Calculated properties

rock-salt LaAs (Fm$\bar{3}$m, no. 225), uniaxial [110] strain of +1% / optB88-vdW (remark: doubtful) / near-Fermi-level density of states (DOS, window half-width ≈ 0.2 eV) 0.102 states/eV per atom
L12 Mg$_3$In (Pm$\bar{3}$m, no. 221) / DFT-PBEsol / near-Fermi-level density of states (DOS, window half-width ≈ 0.2 eV) 0.399 states/eV per atom / ⟨v$_F$⟩ 10.41 10⁵ m/s / free-carrier plasma energy averaged over all directions 7.954 eV / orientation-averaged ρλ product 9.161 10⁻¹⁶ Ω m²
CoAu$_2$Cu (C2/m, no. 12), -1% equibiaxial strain in (100) / DFT-PBEsol / near-Fermi-level density of states (DOS, window half-width ≈ 0.2 eV) 1.002 states/eV per atom / ⟨v$_F$⟩ 2.764 10⁵ m/s / spin polarization ratio near the Fermi energy -70.09 % / maximum local spin moment 1.692 Bohr magnetons / elastic strain energy 2.713 meV/atom / direction-averaged in-plane stress σ$_{ip}$ (positive for tension) -2.982 GPa
rock-salt ScN (Fm$\bar{3}$m, no. 225), +1.5% equibiaxial strain in (001) / DFT-PBE / near-Fermi-level density of states (DOS, window half-width ≈ 0.2 eV) 0.019 states/eV per atom / elastic strain energy 6.304 meV/atom / direction-averaged in-plane stress σ$_{ip}$ (positive for tension) 5.676 GPa
Fe$_2$Co (Fmmm, no. 69), -0.75% equibiaxial strain in (010) / DFT-PBEsol / near-Fermi-level density of states (DOS, window half-width ≈ 0.2 eV) 0.811 states/eV per atom / ⟨v$_F$⟩ 3.501 10⁵ m/s / spin polarization ratio near the Fermi energy -27.51 % / maximum local spin moment 2.422 Bohr magnetons / elastic strain energy 1.839 meV/atom / direction-averaged in-plane stress σ$_{ip}$ (positive for tension) -3.331 GPa
LaScCO (R3m, no. 160) / DFT-PBEsol (remark: doubtful) / near-Fermi-level density of states (DOS, window half-width ≈ 0.2 eV) 0.184 states/eV per atom
AgCuAl2 (Pmm2) / DFT-PBEsol / near-Fermi-level density of states (DOS, window half-width ≈ 0.2 eV) 0.243 states/eV per atom / ⟨v$_F$⟩ 8.413 10⁵ m/s / orientation-averaged ρλ product 13.43 10⁻¹⁶ Ω m²
SnRuAs$_2$ (R3m, no. 160) / r2SCAN+rVV10 / near-Fermi-level density of states (DOS, window half-width ≈ 0.2 eV) 0.566 states/eV per atom / ⟨v$_F$⟩ 4.957 10⁵ m/s
ScTaC$_2$ (R$\bar{3}$m, no. 166), +1.6% equibiaxial strain in (0001) / DFT-PBEsol / near-Fermi-level density of states (DOS, window half-width ≈ 0.2 eV) 0.151 states/eV per atom / ⟨v$_F$⟩ 5.803 10⁵ m/s / elastic strain energy 9.687 meV/atom / direction-averaged in-plane stress σ$_{ip}$ (positive for tension) 8.211 GPa
Si$_2$CGe (Cm, no. 8) / DFT-PBEsol / near-Fermi-level density of states (DOS, window half-width ≈ 0.2 eV) 0.126 states/eV per atom
VAsBr, 2D slab, biaxial strain ε$_∥$ = +2% / DFT-PBE / near-Fermi-level density of states (DOS, window half-width ≈ 0.2 eV) 0.710 states/eV per atom / spin polarization ratio near the Fermi energy -33.82 % / elastic strain energy 7.841 meV/atom / mean normal membrane stress (tension positive) 1.549 N/m
In$_2$GaSb$_3$ (P3m1, no. 156), +4.5% equibiaxial strain in (10$\bar{1}$0), other strain components zero / DFT-PBEsol / near-Fermi-level density of states (DOS, window half-width ≈ 0.2 eV) 0.053 states/eV per atom / elastic strain energy 39.08 meV/atom / direction-averaged in-plane stress σ$_{ip}$ (positive for tension) 3.866 GPa